Relaxed structures from a DFT study of Ru(dmpd)2 adsorbed on Ru(0001) precovered with 0.6 dmpd per nm²

They can include metastable forms and reference structures, such as a clean host or a free molecule. Learned potentials proposed many of the starting structures, and made any amorphous part.

A slab (C21H33Ru101), relaxed in rev-vdW-DF2 with the first 50 atoms held:
155
Lattice="13.5531 0 0 -6.7765 11.7373 0 0 0 30" pbc="T T F"
Ru 0 1.565 6
Ru 2.711 1.565 6
Ru 5.421 1.565 6
Ru 8.132 1.565 6
Ru 10.842 1.565 6
Ru -1.355 3.912 6
Ru 1.355 3.912 6
Ru 4.066 3.912 6
Ru 6.777 3.912 6
Ru 9.487 3.912 6
Ru -2.711 6.26 6
Ru 0 6.26 6
Ru 2.711 6.26 6
Ru 5.421 6.26 6
Ru 8.132 6.26 6
Ru -4.066 8.607 6
Ru -1.355 8.607 6
Ru 1.355 8.607 6
Ru 4.066 8.607 6
Ru 6.776 8.607 6
Ru -5.421 10.955 6
Ru -2.711 10.955 6
Ru 0 10.955 6
Ru 2.711 10.955 6
Ru 5.421 10.955 6
Ru 1.355 0.782 8.138
Ru 4.066 0.782 8.138
Ru 6.777 0.782 8.138
Ru 9.487 0.782 8.138
Ru 12.198 0.782 8.138
Ru 0 3.13 8.138
Ru 2.711 3.13 8.138
Ru 5.421 3.13 8.138
Ru 8.132 3.13 8.138
Ru 10.843 3.13 8.138
Ru -1.355 5.477 8.138
Ru 1.355 5.477 8.138
Ru 4.066 5.477 8.138
Ru 6.777 5.477 8.138
Ru 9.487 5.477 8.138
Ru -2.711 7.825 8.138
Ru 0 7.825 8.138
Ru 2.711 7.825 8.138
Ru 5.421 7.825 8.138
Ru 8.132 7.825 8.138
Ru -4.066 10.172 8.138
Ru -1.355 10.172 8.138
Ru 1.355 10.172 8.138
Ru 4.066 10.172 8.138
Ru 6.777 10.172 8.138
Ru 2.697 6.261 10.239
Ru 6.78 8.615 10.248
Ru 0.003 1.571 10.263
Ru 2.703 1.565 10.274
Ru 5.424 1.565 10.278
Ru 8.132 1.568 10.272
Ru 10.834 1.563 10.264
Ru -1.355 3.911 10.261
Ru 1.352 3.913 10.264
Ru 4.069 3.915 10.275
Ru 6.779 3.908 10.28
Ru 9.478 3.918 10.266
Ru -2.705 6.258 10.278
Ru -0.001 6.252 10.279
Ru 5.414 6.259 10.262
Ru 8.135 6.261 10.295
Ru -4.055 8.606 10.274
Ru -1.357 8.607 10.274
Ru 1.349 8.614 10.278
Ru 4.072 8.604 10.288
Ru 5.427 10.949 10.285
Ru -5.42 10.957 10.278
Ru -2.705 10.953 10.271
Ru 0.002 10.956 10.276
Ru 2.714 10.955 10.275
Ru 1.394 0.758 12.333
Ru 4.059 0.789 12.338
Ru 6.784 0.784 12.341
Ru 9.45 0.757 12.335
Ru 2.723 3.097 12.322
Ru 5.427 3.094 12.333
Ru 8.131 3.134 12.341
Ru 10.803 3.115 12.347
Ru 1.361 5.475 12.336
Ru 9.482 5.481 12.332
Ru -2.707 7.82 12.337
Ru -0.017 7.848 12.332
Ru -4.02 10.199 12.331
Ru -1.35 10.17 12.34
Ru 1.363 10.171 12.338
Ru 4.032 10.208 12.333
Ru 12.191 0.763 12.352
Ru 0.004 3.126 12.429
Ru 4.066 5.448 12.419
Ru 6.808 5.439 12.354
Ru -1.344 5.51 12.351
Ru 2.691 7.835 12.352
Ru 8.191 7.825 12.369
Ru 6.796 10.209 12.367
Ru 5.446 7.86 12.462
C -1.38 2.438 14.008
C 6.856 8.593 14.077
H 11.127 2.886 14.239
C 2.997 6.284 14.168
C 5.507 6.547 14.341
H 2.869 7.406 14.302
H 7.817 8.004 14.319
H 12.145 1.368 14.377
H -1.556 5.008 14.468
C 4.302 5.73 14.528
H 6.46 5.962 14.467
H 7.003 9.643 14.453
C -0.311 3.229 14.642
H 2.128 5.774 14.624
C 5.622 7.973 14.579
C -0.666 4.606 15.015
H 0.72 1.402 15.145
H 0.153 7.528 15.143
H 4.621 9.78 15.219
H 3.589 3.818 15.251
H 5.354 4.002 15.286
C 4.401 4.535 15.441
C 0.67 2.446 15.495
H 1.685 2.862 15.462
H 9.278 4.265 15.473
H -1.528 7.092 15.461
C 4.789 8.747 15.568
H 9.904 5.901 15.803
C -0.503 6.975 15.846
H 3.814 8.289 15.766
C -0.058 5.537 15.91
C 9.499 4.99 16.272
H 4.353 4.852 16.501
H 5.332 8.797 16.53
H 0.374 2.393 16.579
H 8.542 5.272 16.747
H 9.959 2.415 16.791
H 1.612 4.391 16.808
H -0.42 7.466 16.826
H 11.407 0.624 16.896
C 0.815 5.117 16.974
Ru -1.019 3.981 17.116
C 10.44 4.445 17.313
C 10.546 3.031 17.481
H 1.078 5.883 17.708
H -2.247 6.362 17.772
C 11.764 0.887 17.903
H 12.823 0.604 17.989
C -2.278 5.32 18.108
C 11.568 2.354 18.223
H 11.206 0.276 18.631
C -1.044 3.006 19.082
H -2.262 5.231 19.197
H -0.205 2.384 19.409
H -1.346 3.74 19.826

A slab (C21H33Ru101), relaxed in rev-vdW-DF2 with the first 50 atoms held:
155
Lattice="13.5531 0 0 -6.7765 11.7373 0 0 0 30" pbc="T T F"
Ru 0 1.565 6
Ru 2.711 1.565 6
Ru 5.421 1.565 6
Ru 8.132 1.565 6
Ru 10.842 1.565 6
Ru -1.355 3.912 6
Ru 1.355 3.912 6
Ru 4.066 3.912 6
Ru 6.777 3.912 6
Ru 9.487 3.912 6
Ru -2.711 6.26 6
Ru 0 6.26 6
Ru 2.711 6.26 6
Ru 5.421 6.26 6
Ru 8.132 6.26 6
Ru -4.066 8.607 6
Ru -1.355 8.607 6
Ru 1.355 8.607 6
Ru 4.066 8.607 6
Ru 6.776 8.607 6
Ru -5.421 10.955 6
Ru -2.711 10.955 6
Ru 0 10.955 6
Ru 2.711 10.955 6
Ru 5.421 10.955 6
Ru 1.355 0.782 8.138
Ru 4.066 0.782 8.138
Ru 6.777 0.782 8.138
Ru 9.487 0.782 8.138
Ru 12.198 0.782 8.138
Ru 0 3.13 8.138
Ru 2.711 3.13 8.138
Ru 5.421 3.13 8.138
Ru 8.132 3.13 8.138
Ru 10.843 3.13 8.138
Ru -1.355 5.477 8.138
Ru 1.355 5.477 8.138
Ru 4.066 5.477 8.138
Ru 6.777 5.477 8.138
Ru 9.487 5.477 8.138
Ru -2.711 7.825 8.138
Ru 0 7.825 8.138
Ru 2.711 7.825 8.138
Ru 5.421 7.825 8.138
Ru 8.132 7.825 8.138
Ru -4.066 10.172 8.138
Ru -1.355 10.172 8.138
Ru 1.355 10.172 8.138
Ru 4.066 10.172 8.138
Ru 6.777 10.172 8.138
Ru 2.696 6.261 10.238
Ru 6.78 8.614 10.249
Ru 0.004 1.573 10.264
Ru 2.703 1.566 10.274
Ru 5.424 1.565 10.278
Ru 8.132 1.568 10.272
Ru 10.834 1.563 10.264
Ru -1.354 3.912 10.261
Ru 1.352 3.914 10.264
Ru 4.068 3.916 10.275
Ru 6.78 3.909 10.28
Ru 9.479 3.918 10.267
Ru -2.705 6.258 10.277
Ru -0.001 6.252 10.279
Ru 5.414 6.259 10.262
Ru 8.135 6.261 10.295
Ru -4.055 8.606 10.274
Ru -1.357 8.607 10.274
Ru 1.349 8.614 10.277
Ru 4.072 8.604 10.288
Ru 5.427 10.948 10.284
Ru -5.419 10.958 10.278
Ru -2.704 10.953 10.271
Ru 0.002 10.956 10.276
Ru 2.714 10.955 10.275
Ru 1.395 0.758 12.333
Ru 4.06 0.79 12.338
Ru 6.785 0.784 12.34
Ru 9.45 0.757 12.335
Ru 2.723 3.098 12.323
Ru 5.427 3.094 12.333
Ru 8.13 3.135 12.341
Ru 10.807 3.119 12.347
Ru -1.347 5.515 12.346
Ru 1.357 5.475 12.338
Ru 9.484 5.481 12.333
Ru -2.704 7.817 12.337
Ru -0.018 7.846 12.331
Ru -4.02 10.199 12.331
Ru -1.35 10.169 12.339
Ru 1.363 10.171 12.338
Ru 4.031 10.206 12.333
Ru 12.194 0.765 12.352
Ru 0.002 3.125 12.427
Ru 4.066 5.448 12.417
Ru 6.808 5.439 12.354
Ru 2.69 7.835 12.352
Ru 8.191 7.825 12.369
Ru 6.796 10.209 12.367
Ru 5.445 7.86 12.463
C -1.369 2.423 14.011
C 6.854 8.592 14.078
H 11.14 2.873 14.241
C 2.993 6.285 14.163
C 5.503 6.548 14.34
H 2.863 7.407 14.3
H 7.815 8.003 14.319
H 12.15 1.346 14.364
H -1.547 4.971 14.537
C 4.298 5.731 14.526
H 6.456 5.962 14.469
H 7.002 9.642 14.454
H 2.123 5.775 14.617
C 5.62 7.973 14.579
C -0.307 3.198 14.671
H 0.721 1.361 15.147
C -0.654 4.566 15.066
H 3.592 3.816 15.247
H 4.617 9.779 15.219
H 5.355 4.009 15.289
H 0.099 7.497 15.257
H 1.714 2.814 15.418
C 4.399 4.538 15.441
C 0.696 2.409 15.488
H 9.317 3.92 15.63
H -1.56 7.005 15.603
C 4.786 8.746 15.568
H 3.81 8.287 15.764
H 9.891 5.586 15.892
C -0.038 5.481 15.968
C -0.523 6.907 15.959
C 9.537 4.676 16.4
H 4.345 4.855 16.5
H 5.328 8.796 16.531
H 0.453 2.357 16.592
H 1.694 4.359 16.764
H 10.16 2.135 16.933
H 8.588 4.936 16.901
H 11.731 0.438 17.007
C 0.884 5.055 16.984
H -0.431 7.369 16.952
Ru -0.905 3.849 17.163
C 10.534 4.196 17.422
C 10.729 2.794 17.599
H 1.155 5.806 17.731
H -2.253 6.164 17.841
C 12.077 0.727 18.011
H 13.147 0.493 18.098
C -2.212 5.125 18.184
C 11.811 2.185 18.319
H 11.546 0.098 18.745
C -0.814 2.899 19.14
H -2.16 5.046 19.273
H 0.069 2.328 19.447
H -1.13 3.628 19.883

A slab (C21H33Ru101), relaxed in rev-vdW-DF2 with the first 50 atoms held:
155
Lattice="13.5531 0 0 -6.7765 11.7373 0 0 0 30" pbc="T T F"
Ru 0 1.565 6
Ru 2.711 1.565 6
Ru 5.421 1.565 6
Ru 8.132 1.565 6
Ru 10.842 1.565 6
Ru -1.355 3.912 6
Ru 1.355 3.912 6
Ru 4.066 3.912 6
Ru 6.777 3.912 6
Ru 9.487 3.912 6
Ru -2.711 6.26 6
Ru 0 6.26 6
Ru 2.711 6.26 6
Ru 5.421 6.26 6
Ru 8.132 6.26 6
Ru -4.066 8.607 6
Ru -1.355 8.607 6
Ru 1.355 8.607 6
Ru 4.066 8.607 6
Ru 6.776 8.607 6
Ru -5.421 10.955 6
Ru -2.711 10.955 6
Ru 0 10.955 6
Ru 2.711 10.955 6
Ru 5.421 10.955 6
Ru 1.355 0.782 8.138
Ru 4.066 0.782 8.138
Ru 6.777 0.782 8.138
Ru 9.487 0.782 8.138
Ru 12.198 0.782 8.138
Ru 0 3.13 8.138
Ru 2.711 3.13 8.138
Ru 5.421 3.13 8.138
Ru 8.132 3.13 8.138
Ru 10.843 3.13 8.138
Ru -1.355 5.477 8.138
Ru 1.355 5.477 8.138
Ru 4.066 5.477 8.138
Ru 6.777 5.477 8.138
Ru 9.487 5.477 8.138
Ru -2.711 7.825 8.138
Ru 0 7.825 8.138
Ru 2.711 7.825 8.138
Ru 5.421 7.825 8.138
Ru 8.132 7.825 8.138
Ru -4.066 10.172 8.138
Ru -1.355 10.172 8.138
Ru 1.355 10.172 8.138
Ru 4.066 10.172 8.138
Ru 6.777 10.172 8.138
Ru -5.423 10.95 10.243
Ru -0.004 1.566 10.279
Ru 2.707 1.559 10.292
Ru 5.433 1.563 10.278
Ru 8.134 1.561 10.271
Ru 10.845 1.567 10.272
Ru -1.356 3.912 10.27
Ru 1.351 3.913 10.273
Ru 4.071 3.911 10.257
Ru 6.772 3.914 10.269
Ru 9.492 3.913 10.269
Ru -2.708 6.257 10.279
Ru 0.003 6.261 10.278
Ru 2.707 6.268 10.266
Ru 5.416 6.265 10.271
Ru 8.132 6.253 10.285
Ru -4.062 8.614 10.277
Ru -1.354 8.611 10.278
Ru 1.361 8.609 10.274
Ru 4.071 8.601 10.254
Ru 6.775 8.613 10.296
Ru -2.717 10.946 10.29
Ru -0.004 10.953 10.28
Ru 2.716 10.957 10.271
Ru 5.423 10.954 10.278
Ru 1.335 0.8 12.34
Ru 6.809 0.786 12.328
Ru 9.486 0.824 12.335
Ru 12.17 0.8 12.33
Ru -0.026 3.108 12.336
Ru 2.687 3.134 12.326
Ru 5.477 3.126 12.323
Ru 8.134 3.13 12.335
Ru 10.853 3.13 12.341
Ru -1.355 5.475 12.341
Ru 6.8 5.463 12.333
Ru 9.489 5.468 12.337
Ru -2.686 7.793 12.333
Ru -0.048 7.823 12.334
Ru 5.461 7.815 12.349
Ru 8.127 7.777 12.333
Ru -1.334 10.146 12.334
Ru 4.107 0.804 12.37
Ru 1.322 5.447 12.355
Ru 4.077 5.442 12.415
Ru 2.67 7.847 12.441
Ru 1.356 10.203 12.363
Ru 4.069 10.208 12.358
Ru 6.765 10.176 12.36
Ru -4.051 10.129 12.455
C 2.78 9.388 14.127
C -5.248 10.871 14.114
H 3.145 1.164 14.175
C 2.798 4.872 14.172
H 1.766 5.321 14.318
H 1.528 0.229 14.383
C 3.856 7.163 14.356
H 3.777 9.89 14.36
H 7.273 10.476 14.368
C 3.94 5.713 14.534
H 4.838 7.688 14.497
H 1.966 10.03 14.539
H 2.798 3.861 14.626
C 2.68 7.986 14.562
H 7.973 8.271 14.611
C -4.197 9.975 14.669
C 4.034 1.061 14.848
H 4.596 1.979 15.023
H -0.076 11.569 14.955
H 5.214 4.106 15.24
H -3.949 7.882 15.229
H 0.604 8.044 15.168
C -4.729 8.656 15.214
H 5.966 5.713 15.29
C -2.182 11.567 15.311
C 5.017 5.171 15.438
C -2.96 10.373 15.357
C 1.571 7.654 15.531
H 1.455 6.581 15.718
H -2.447 9.519 15.817
C -0.766 11.571 15.822
H 0.444 1.177 16.107
H 1.394 2.756 16.229
H 8.44 8.793 16.242
H 6.221 0.737 16.412
H -0.543 10.681 16.428
Ru 2.861 0.22 16.54
H 4.721 5.28 16.5
H 1.79 8.139 16.501
C 1.252 1.735 16.597
C 1.663 1.404 17.904
H -6.179 11.168 18.103
C -5.235 11.713 18.224
C 3.968 0.019 18.331
H -1.905 11.138 18.272
H 2.793 3.196 18.351
H -3.2 9.023 18.377
H -4.98 9.056 18.533
C -4.04 11.009 18.519
H 4.151 0.976 18.821
C -4.046 9.544 18.848
C 2.168 2.448 18.863
H 1.301 2.976 19.296
H 2.729 2.022 19.703
H -3.948 9.407 19.937

A slab (C21H33Ru101), relaxed in rev-vdW-DF2 with the first 50 atoms held:
155
Lattice="13.5531 0 0 -6.7765 11.7373 0 0 0 30" pbc="T T F"
Ru 0 1.565 6
Ru 2.711 1.565 6
Ru 5.421 1.565 6
Ru 8.132 1.565 6
Ru 10.842 1.565 6
Ru -1.355 3.912 6
Ru 1.355 3.912 6
Ru 4.066 3.912 6
Ru 6.777 3.912 6
Ru 9.487 3.912 6
Ru -2.711 6.26 6
Ru 0 6.26 6
Ru 2.711 6.26 6
Ru 5.421 6.26 6
Ru 8.132 6.26 6
Ru -4.066 8.607 6
Ru -1.355 8.607 6
Ru 1.355 8.607 6
Ru 4.066 8.607 6
Ru 6.776 8.607 6
Ru -5.421 10.955 6
Ru -2.711 10.955 6
Ru 0 10.955 6
Ru 2.711 10.955 6
Ru 5.421 10.955 6
Ru 1.355 0.782 8.138
Ru 4.066 0.782 8.138
Ru 6.777 0.782 8.138
Ru 9.487 0.782 8.138
Ru 12.198 0.782 8.138
Ru 0 3.13 8.138
Ru 2.711 3.13 8.138
Ru 5.421 3.13 8.138
Ru 8.132 3.13 8.138
Ru 10.843 3.13 8.138
Ru -1.355 5.477 8.138
Ru 1.355 5.477 8.138
Ru 4.066 5.477 8.138
Ru 6.777 5.477 8.138
Ru 9.487 5.477 8.138
Ru -2.711 7.825 8.138
Ru 0 7.825 8.138
Ru 2.711 7.825 8.138
Ru 5.421 7.825 8.138
Ru 8.132 7.825 8.138
Ru -4.066 10.172 8.138
Ru -1.355 10.172 8.138
Ru 1.355 10.172 8.138
Ru 4.066 10.172 8.138
Ru 6.777 10.172 8.138
Ru -5.423 10.95 10.243
Ru -0.004 1.566 10.279
Ru 2.707 1.559 10.293
Ru 5.433 1.562 10.279
Ru 8.134 1.561 10.271
Ru 10.845 1.567 10.272
Ru -1.356 3.912 10.27
Ru 1.351 3.913 10.273
Ru 4.071 3.91 10.257
Ru 6.772 3.913 10.269
Ru 9.492 3.912 10.27
Ru -2.708 6.256 10.279
Ru 0.003 6.26 10.278
Ru 2.706 6.267 10.266
Ru 5.416 6.265 10.27
Ru 8.132 6.253 10.285
Ru -4.062 8.614 10.277
Ru -1.355 8.61 10.278
Ru 1.361 8.608 10.274
Ru 4.071 8.6 10.254
Ru 6.774 8.612 10.296
Ru -2.717 10.946 10.29
Ru -0.004 10.953 10.28
Ru 2.716 10.957 10.271
Ru 5.423 10.954 10.278
Ru 1.335 0.799 12.339
Ru 6.809 0.785 12.329
Ru 9.486 0.823 12.335
Ru 12.17 0.8 12.33
Ru -0.026 3.107 12.336
Ru 2.687 3.134 12.327
Ru 5.476 3.125 12.323
Ru 8.134 3.129 12.335
Ru 10.853 3.129 12.341
Ru -1.355 5.475 12.34
Ru 6.8 5.462 12.333
Ru 9.489 5.467 12.337
Ru -2.686 7.792 12.333
Ru -0.048 7.823 12.334
Ru 5.46 7.814 12.349
Ru 8.127 7.777 12.333
Ru -1.334 10.145 12.334
Ru 4.106 0.802 12.371
Ru 1.321 5.447 12.355
Ru 4.077 5.441 12.415
Ru 2.67 7.846 12.441
Ru 1.356 10.202 12.363
Ru 4.069 10.207 12.358
Ru 6.765 10.176 12.359
Ru -4.052 10.128 12.454
C 2.781 9.387 14.127
C -5.248 10.864 14.114
H 3.148 1.15 14.182
C 2.796 4.871 14.172
H 1.764 5.321 14.317
H 1.53 0.221 14.383
C 3.857 7.161 14.355
H 3.778 9.889 14.36
H 7.271 10.472 14.366
C 3.939 5.71 14.534
H 4.84 7.684 14.496
H 1.967 10.027 14.539
H 2.795 3.86 14.625
C 2.683 7.985 14.562
H 7.964 8.262 14.6
C -4.202 9.963 14.667
C 4.033 1.043 14.858
H 4.596 1.961 15.037
H -0.076 11.541 14.959
H 5.207 4.1 15.241
H -3.959 7.867 15.22
H 0.607 8.036 15.17
C -4.739 8.643 15.206
H 5.966 5.704 15.289
C -2.183 11.547 15.314
C 5.015 5.165 15.438
C -2.963 10.353 15.354
C 1.576 7.652 15.534
H 1.466 6.579 15.726
H -2.451 9.495 15.808
C -0.768 11.546 15.825
H 0.441 1.145 16.113
H 1.386 2.725 16.243
H 8.428 8.777 16.233
H 6.223 0.712 16.415
H -0.548 10.655 16.431
Ru 2.86 0.192 16.544
H 4.719 5.277 16.5
H 1.794 8.141 16.501
C 1.247 1.703 16.608
C 1.657 1.367 17.913
H -6.18 11.127 18.102
C -5.238 11.674 18.227
H -1.906 11.107 18.274
C -2.811 11.722 18.336
H 2.773 3.165 18.369
H -3.194 8.989 18.37
H -4.974 9.014 18.522
C -4.041 10.971 18.519
H 4.147 0.94 18.831
C -4.043 9.505 18.841
C 2.157 2.408 18.878
H 1.289 2.925 19.319
H 2.727 1.98 19.711
H -3.947 9.363 19.931

A slab (C21H33Ru101), relaxed in rev-vdW-DF2 with the first 50 atoms held:
155
Lattice="13.5531 0 0 -6.7765 11.7373 0 0 0 30" pbc="T T F"
Ru 0 1.565 6
Ru 2.711 1.565 6
Ru 5.421 1.565 6
Ru 8.132 1.565 6
Ru 10.842 1.565 6
Ru -1.355 3.912 6
Ru 1.355 3.912 6
Ru 4.066 3.912 6
Ru 6.777 3.912 6
Ru 9.487 3.912 6
Ru -2.711 6.26 6
Ru 0 6.26 6
Ru 2.711 6.26 6
Ru 5.421 6.26 6
Ru 8.132 6.26 6
Ru -4.066 8.607 6
Ru -1.355 8.607 6
Ru 1.355 8.607 6
Ru 4.066 8.607 6
Ru 6.776 8.607 6
Ru -5.421 10.955 6
Ru -2.711 10.955 6
Ru 0 10.955 6
Ru 2.711 10.955 6
Ru 5.421 10.955 6
Ru 1.355 0.782 8.138
Ru 4.066 0.782 8.138
Ru 6.777 0.782 8.138
Ru 9.487 0.782 8.138
Ru 12.198 0.782 8.138
Ru 0 3.13 8.138
Ru 2.711 3.13 8.138
Ru 5.421 3.13 8.138
Ru 8.132 3.13 8.138
Ru 10.843 3.13 8.138
Ru -1.355 5.477 8.138
Ru 1.355 5.477 8.138
Ru 4.066 5.477 8.138
Ru 6.777 5.477 8.138
Ru 9.487 5.477 8.138
Ru -2.711 7.825 8.138
Ru 0 7.825 8.138
Ru 2.711 7.825 8.138
Ru 5.421 7.825 8.138
Ru 8.132 7.825 8.138
Ru -4.066 10.172 8.138
Ru -1.355 10.172 8.138
Ru 1.355 10.172 8.138
Ru 4.066 10.172 8.138
Ru 6.777 10.172 8.138
Ru 0.001 1.568 10.274
Ru 2.712 1.567 10.276
Ru 5.419 1.567 10.27
Ru 8.132 1.569 10.278
Ru 10.844 1.565 10.281
Ru -1.357 3.913 10.287
Ru 1.36 3.915 10.28
Ru 4.066 3.912 10.273
Ru 6.775 3.911 10.272
Ru 9.487 3.906 10.272
Ru -2.705 6.256 10.257
Ru -0.008 6.261 10.271
Ru 2.707 6.264 10.266
Ru 5.422 6.26 10.271
Ru 8.129 6.255 10.272
Ru -4.07 8.605 10.275
Ru -1.363 8.61 10.264
Ru 1.358 8.608 10.269
Ru 4.07 8.607 10.28
Ru 6.774 8.608 10.278
Ru -5.422 10.956 10.278
Ru -2.714 10.956 10.279
Ru 0.001 10.962 10.277
Ru 2.712 10.956 10.282
Ru 5.423 10.957 10.277
Ru 1.359 0.785 12.342
Ru 4.063 0.786 12.339
Ru 6.779 0.821 12.339
Ru 9.484 0.782 12.341
Ru 12.202 0.785 12.341
Ru 0.002 3.134 12.342
Ru 2.711 3.134 12.342
Ru 5.423 3.126 12.341
Ru 8.135 3.132 12.336
Ru 10.845 3.118 12.341
Ru 1.379 5.457 12.333
Ru 4.066 5.481 12.338
Ru 6.736 5.46 12.335
Ru 2.751 7.806 12.332
Ru 5.421 7.825 12.34
Ru -4.09 10.22 12.335
Ru 4.077 10.171 12.342
Ru 6.775 10.178 12.339
Ru -1.328 5.434 12.354
Ru 9.46 5.455 12.364
Ru 0.027 7.84 12.4
Ru 8.1 7.814 12.362
Ru -2.752 7.85 12.426
Ru -1.346 10.219 12.352
Ru 1.38 10.193 12.353
C -4.004 6.98 14.117
C -0.094 9.235 14.164
H -1.001 9.899 14.315
H 9.614 5.864 14.354
C -1.534 7.167 14.35
H -1.493 6.056 14.498
H 8.587 7.366 14.532
C -2.84 7.768 14.548
C -0.24 7.827 14.527
H 0.788 9.744 14.605
H -3.893 9.585 15.096
H 0.838 6.071 15.189
H 1.81 7.565 15.175
C 0.807 7.157 15.379
C -3.116 8.91 15.497
H -2.229 9.508 15.733
H -3.498 8.495 16.448
H 0.579 7.306 16.451
H -1.478 5.169 16.912
H -2.753 6.393 17.079
C -2.146 5.666 17.637
H -1.322 8.29 17.8
H -2.814 4.897 18.051
H -3.071 10.187 18.077
C -0.902 7.706 18.625
C -1.343 6.341 18.713
H -1.521 10.654 18.839
H 0.107 8.011 18.905
C -2.6 10.534 19.006
H -4.559 8.61 19.189
H -3.009 11.532 19.236
H 9.151 6.103 19.814
H 1.401 7.029 19.93
C -1.108 5.692 19.961
C -3.948 8.683 20.097
H -1.569 4.718 20.157
C -2.878 9.617 20.164
Ru -2.154 7.503 20.436
C 9.537 6.399 20.795
C -0.399 6.437 21.015
C 1.031 6.896 20.955
C -4.111 7.75 21.23
H -1.032 10.086 21.155
C -1.976 9.546 21.272
H 1.677 6.135 21.423
H 9.538 5.603 21.547
H 1.171 7.836 21.51
C -1.211 6.585 22.18
H -2.328 9.48 22.299
H -1.872 5.773 22.5
C -4.508 8.152 22.623
H 7.945 8.139 22.711
H -4.183 9.168 22.883
H -0.841 7.219 22.992
H -4.108 7.448 23.367

A slab (C21H33Ru101), relaxed in rev-vdW-DF2 with the first 50 atoms held:
155
Lattice="13.5531 0 0 -6.7765 11.7373 0 0 0 30" pbc="T T F"
Ru 0 1.565 6
Ru 2.711 1.565 6
Ru 5.421 1.565 6
Ru 8.132 1.565 6
Ru 10.842 1.565 6
Ru -1.355 3.912 6
Ru 1.355 3.912 6
Ru 4.066 3.912 6
Ru 6.777 3.912 6
Ru 9.487 3.912 6
Ru -2.711 6.26 6
Ru 0 6.26 6
Ru 2.711 6.26 6
Ru 5.421 6.26 6
Ru 8.132 6.26 6
Ru -4.066 8.607 6
Ru -1.355 8.607 6
Ru 1.355 8.607 6
Ru 4.066 8.607 6
Ru 6.776 8.607 6
Ru -5.421 10.955 6
Ru -2.711 10.955 6
Ru 0 10.955 6
Ru 2.711 10.955 6
Ru 5.421 10.955 6
Ru 1.355 0.782 8.138
Ru 4.066 0.782 8.138
Ru 6.777 0.782 8.138
Ru 9.487 0.782 8.138
Ru 12.198 0.782 8.138
Ru 0 3.13 8.138
Ru 2.711 3.13 8.138
Ru 5.421 3.13 8.138
Ru 8.132 3.13 8.138
Ru 10.843 3.13 8.138
Ru -1.355 5.477 8.138
Ru 1.355 5.477 8.138
Ru 4.066 5.477 8.138
Ru 6.777 5.477 8.138
Ru 9.487 5.477 8.138
Ru -2.711 7.825 8.138
Ru 0 7.825 8.138
Ru 2.711 7.825 8.138
Ru 5.421 7.825 8.138
Ru 8.132 7.825 8.138
Ru -4.066 10.172 8.138
Ru -1.355 10.172 8.138
Ru 1.355 10.172 8.138
Ru 4.066 10.172 8.138
Ru 6.777 10.172 8.138
Ru 8.135 1.568 10.238
Ru 0.001 1.569 10.271
Ru 2.714 1.571 10.26
Ru 5.425 1.57 10.288
Ru 10.838 1.565 10.284
Ru -1.356 3.913 10.274
Ru 1.354 3.914 10.277
Ru 4.06 3.917 10.274
Ru 6.784 3.908 10.303
Ru 9.481 3.91 10.285
Ru -2.718 6.264 10.269
Ru 0 6.261 10.268
Ru 2.709 6.265 10.271
Ru 5.419 6.255 10.279
Ru 8.132 6.257 10.264
Ru -4.069 8.615 10.267
Ru -1.355 8.604 10.281
Ru 1.355 8.607 10.277
Ru 4.066 8.613 10.283
Ru 6.772 8.619 10.265
Ru -0.005 10.946 10.269
Ru -5.418 10.952 10.257
Ru -2.716 10.954 10.281
Ru 2.716 10.952 10.278
Ru 5.424 10.959 10.27
Ru 4.058 0.752 12.317
Ru 6.773 0.756 12.332
Ru 2.683 3.135 12.324
Ru -0.004 3.175 12.336
Ru 10.882 3.151 12.331
Ru -1.357 5.484 12.335
Ru 1.358 5.481 12.337
Ru 4.024 5.48 12.335
Ru 6.772 5.483 12.337
Ru 9.532 5.479 12.325
Ru -2.68 7.815 12.333
Ru -0.006 7.828 12.343
Ru 2.714 7.83 12.343
Ru 1.355 10.129 12.337
Ru -1.358 10.169 12.337
Ru 4.017 10.171 12.334
Ru 1.358 0.83 12.366
Ru 9.502 0.761 12.354
Ru 12.206 0.816 12.359
Ru 5.366 3.138 12.386
Ru 5.389 7.8 12.357
Ru 8.139 7.795 12.409
Ru -4.021 10.175 12.352
Ru 6.736 10.201 12.437
Ru 8.151 3.145 12.466
C 8.095 1.662 14.04
C 0.084 0.029 14.123
C 6.878 7.263 14.17
H 7.157 1.021 14.288
H 8.975 0.981 14.3
H 5.849 7.715 14.319
C 7.947 9.545 14.338
H 1.083 0.538 14.352
H 12.827 0.669 14.545
H 5.488 1.807 14.454
C 8.026 8.095 14.523
H -4.622 10.069 14.47
C 5.098 2.853 14.621
H 6.89 6.252 14.612
C 6.773 10.365 14.561
H 10.438 2.633 14.736
C 8.278 2.971 14.748
H 4.035 2.828 14.891
H 9.273 6.475 15.231
H 4.699 10.379 15.178
C 9.677 3.197 15.307
H 9.954 4.26 15.263
H 4.689 5.599 15.292
H -3.49 8.066 15.256
C 5.868 3.812 15.383
C 9.104 7.546 15.422
C 7.279 3.776 15.456
C 5.679 10.029 15.545
H -2.481 10.923 15.499
H 5.598 8.957 15.762
H 1.924 10.869 15.949
H 3.252 0.551 15.971
H 7.731 4.544 16.093
C 5.104 4.918 16.061
Ru 6.498 1.869 16.25
H 9.741 2.872 16.361
H -0.349 10.632 16.417
C -2.823 11.531 16.352
H 8.824 7.674 16.486
H 5.888 10.546 16.5
H 4.248 4.524 16.627
H 9.683 0.441 16.672
H 5.742 5.501 16.74
C 2.105 11.451 16.866
H -3.386 10.878 17.042
C -0.4 11.544 17.021
C 5.098 0.441 17.085
C 7.636 0.401 17.372
H 4.02 2.261 17.443
H 2.48 10.756 17.637
C 4.959 1.747 17.683
C 7.717 1.675 18.017
H 8.715 2.125 18.038
H 5.296 1.944 18.704
H 7.13 1.915 18.903
